r2SCAN+U predicts that Ti5W4O12(PO4)7 (P1) has a volume per atom of 13.8 Å3/atom.